r2SCAN+rVV10 run on perovskite SrTiO3 with 1 Sc for Ti and 1 Nb for Ti in 8 formula units, lowest arrangement found, stress-free, space group P1 (remark: not checked against measurements; functionals give different space groups) finished: ECN of Ti = 5.8, maximum displacement of titanium atoms from their ideal sites = 0.11 angstrom, mean bond distance around Nb = 1.972 angstrom, smallest nearest-neighbor distance around Nb = 1.928 angstrom, ECN of Nb = 6, maximum displacement of niobium atoms from their ideal sites = 0.03 angstrom
HSE06 run on •N≡Al2Ga center near the SiO2 interface with polar Al0.25Ga0.75N surfaces, in the Al0.25Ga0.75N, 1.0 Å away from interface 2 with SiO2, nitrogen face (000-1) (remark: one site in one model; this method missed its lab check) finished: isotropic part of the 14N hyperfine tensor at the atom with the largest spin, charge state 0 = 30.7 MHz
a collision-limit estimate on CCSD(T)//PBE0-D3(BJ) with Lindemann falloff run on gas-phase reaction SiH3N(CH3)2 → SiH2N(CH3)2 + H (remark: not checked against measurements) finished: common logarithm of an upper bound to k in s⁻¹ at 300 °C, N2 bath gas at 100 Pa = -17.3
HSE06 on r2SCAN geometries run on cubic Si (space group No. 227), Sn_Si at the 90° Shockley partial, Burgers vector 1/6⟨112⟩, line along ⟨110⟩, glide plane (111), core structure: glide set, with the single-period reconstruction, one defect per 15.4 Å of line (remark: not checked against measurements) finished: lowest-formation-energy charge state in the dislocation core, EF at midgap = 0.00 e, most stable charge state in the bulk with the Fermi level at mid-gap = 0.00 e
r2SCAN+rVV10 on rescaled PBEsol geometries run on cubic Ta (space group No. 229), [1-10] step on the (110) surface, unreconstructed, monatomic step, from vicinal (3 3 -2), terrace width 4.9 Å (remark: this method missed its lab check) finished: ledge formation energy per edge repeat unit = 964 meV, formation energy per unit length of step edge = 206.3 meV/Å
r2SCAN+rVV10 run on a free-standing (001) film of 6 cation layers cut from monoclinic (P21/c) ZrO2, with 1 × (O added as a peroxide) on each face per 27 Å² cell (remark: not checked against measurements; the k-mesh can miss a band edge) finished: average bulk-based EA of the two surfaces = 3.42 eV
RPBE//r2SCAN+rVV10 run on fluorinated α-Al2O3 (0001) surface with an F coverage of 10.2 nm⁻², reaction Al* + F* + HCOOH(g) → Al(HCOO)* + HF(g) at a top Al atom (originally bonded to 3 F and 3 O), reconstructed surface, 1.37 nm² cell (remark: not checked against measurements; the starting site has a lower form; the surface has many rebuilt forms, and lower ones may exist) finished: reaction energy ΔE for taking up the ligand = -0.24 eV
rev-vdW-DF2 run on C2H6* on Al/Rh-terminated RhAl(110) finished: change in zero-point energy upon adsorption = -0.01 eV, total net Bader charge summed over the adsorbate atoms = -0.02 e, ΔΦ_ads at an area of 1.01 nm² per adsorbate = -0.28 eV, highest-frequency harmonic mode of the adsorbate = 3013 cm⁻¹
r2SCAN+rVV10 run on bare Ir(111) surface, reaction HfCl4 → HfCl3* + Cl* (dissociative adsorption), lateral cell area of 1.02 nm² finished: ZPE(adsorbed state before reaction) − ZPE(separated reactants) = 0.02 eV, ZPE(product) − ZPE(separated reactants) = 0.01 eV
PBE0-D3(BJ)//ωB97X-D3(BJ) run on the gas-phase ion-pair formation e⁻ + Ta(NtBu)(NH2)3 → Ta(NtBu)(NH2)2⁺ + NH2⁻ + e⁻ (remark: not checked against measurements) finished: 0 K thermochemical threshold energy = 10.02 eV
r2SCAN molecular dynamics run on amorphous SiO2 with free OH at a surface density of 1.4 groups/nm², one impact of a neutral 25 eV Ar atom, incident along the normal, on a line that passes 1.52 Å from O 3.6 Å below the top and 1.12 Å from O 6.3 Å below the top, slab at 0 K, depths below the host's highest atom, negative above it (remark: the total energy wasn't well conserved; one trajectory, not a mean; a learned potential made the glass) finished: projectile kinetic energy Ek at time 517.5 fs = 1.36 eV
r2SCAN+rVV10 run on Ge(100)-(2×1), with one H on each dimer atom, PCl3 adsorbed, 1.28 nm² cell finished: change in the surface-normal dipole moment per cell on adsorption, positive if its positive end is on the vacuum side = 0.03 e Å, ZPE correction to the adsorption energy = 0.01 eV, entropy of adsorption in the harmonic approximation at 250 °C and 1 bar = -154 J/(mol K)
r2SCAN+rVV10 run on bare (110) face of NiAl, C atom (in C4H10Ga; bonded to 2 H, C and Ga; one of 2 alike) of reacted GaEt3 (split into C4H10Ga (on Al and Ni) and C2H5 (on Al and Ni)), at a coverage of 1.08/nm² (remark: other products may be lower) finished: minimum C–H bond length = 1.09 angstrom, longest C–H bond length = 1.10 angstrom, length of the C–C bond = 1.53 angstrom, C–Ga bond length = 2.01 angstrom, vertical distance above the highest heavy atom of the adsorbate-free surface = 3.2 angstrom
DD-PBE0 on HSE06 geometries run on c-In2O3, point defect Sc_In, charge +1, spin 1/2, on the In site with 6 O at a mean 2.19 Å, about C1 symmetry, nucleus: In with 6 O at 2.13 to 2.30 Å, 4.87 Å from the atom with the most spin finished: indium-115 quadrupole coupling constant eQV_zz/h = -96.9 MHz, spin density integrated over the atom's Voronoi cell = 0.000 electrons
PBE0-D3(BJ) run on gaseous SiHF3 finished: Si–F distance = 1.57 angstrom, Si–H distance = 1.46 angstrom
BEEF-vdW + harmonic transition-state theory on rescaled rev-vdW-DF2 geometries and vibrations run on inward diffusion of H at the Ni/Si-terminated NiSi(010) surface, axes b < a < c, 1.7 H atoms/nm², from its most stable site on the surface to that up to 2.15 Å deep, no tunneling (remark: not checked against measurements) finished: log₁₀ k (T = 200 °C, k in s⁻¹) = -2.0, log₁₀ k (T = 300 °C, k in s⁻¹) = 0.6, log₁₀ k (T = 400 °C, k in s⁻¹) = 2.4
RPBE run on HfO2 (space group P21/c), baddeleyite structure, axes a < b < c, β = 100°, in compression along [001], other stresses relaxed (remark: not checked against measurements; in r2SCAN an instability sets in before the peak) finished: ideal compressive strength (first maximum of the true stress) = 68.1 GPa, compressive ε_eng at σ_peak = 24 %
RPBE//rev-vdW-DF2 run on surface decomposition of AlClF2* to AlF2* + Cl* on the Al termination of Al3Ta(110) (remark: this method puts whole depositions too far uphill) finished: reaction energy for separately adsorbed reactants and products = 0.61 eV
optB88-vdW//rev-vdW-DF2 run on Ta(NH)Br3(ads) → TaBr3(ads) + NH(ads) on ε-TaN(10-11) (N termination) (remark: the same calculation in rev-vdW-DF2 missed its lab check; the saddle has no imaginary mode on a rigid slab; the barrier may be too low, as DFT didn't follow the whole path) finished: activation energy from the adsorbed reactant = 0.53 eV
LAK on r2SCAN geometries run on InGaZnO4 quenched into the amorphous state at 3 K ps⁻¹, In atom (bonded to 6 O; 3.96 Å from the defect) at interstitial H (charge -1; as H on metal; nearest metals Ga at 1.6 Å, Zn at 1.8 Å, Zn at 2.5 Å, Ga at 2.6 Å and Zn at 2.7 Å) (remark: such values missed their lab check, which had only other elements; a learned potential made the glass; usually not the lowest form at this charge) finished: ¹¹⁵In C_Q = -440 MHz
ωB97M-V//PBE0-D3(BJ) run on gas-phase reaction Ru(CH2CHCHCH2)(CO)3 → Ru(CH2CHCHCH2)(CO)2 + CO (remark: this method missed its lab check) finished: ΔH_rxn at 298 K = 159.5 kJ mol⁻¹
HISS run on an O vacancy near the interface of amorphous Al2O3 on amorphous InGa3Zn2O8, 1.9 Å into the amorphous Al2O3 from interface 1, at a site bonded to 2 Al + 1 Ga, Fermi level at the VBM of amorphous InGa3Zn2O8, against O2 molecules (remark: one site in one model; not checked against measurements) finished: formation energy for a defect charge of +1 = 1.83 eV, formation energy for a defect charge of 0 = 5.48 eV
scalar-relativistic PBE0 run on an isolated pair of neutral N and Na atoms, lowest electronic state found, relative to the separate atoms (remark: not checked against measurements) finished: interaction energy at a separation of 0.07 Å = 10036.9 eV, interaction energy at a separation of 0.1 Å = 5970.3 eV, interaction energy at a separation of 0.125 Å = 4187.6 eV, interaction energy at a separation of 0.15 Å = 3081.0 eV, interaction energy at a separation of 0.2 Å = 1859.2 eV, interaction energy at a separation of 0.25 Å = 1228.5 eV
DLPNO-CCSD(T)/CBS//B3LYP-D4 plus ωB97M-V/SMD solvation run on the aqueous cleavage of the Si-O bond of Si(OH)3-OSiH3 (a cluster model of SiO2) by H3PO4, 3 further explicit waters, etchant at 1 mol/L, an alternative to the lowest path found, associative path (remark: this method missed its lab check) finished: Gibbs free energy of activation ΔG‡ at 25 °C for the greatest climb from the reactants or any previously reached minimum = 100.7 kJ mol⁻¹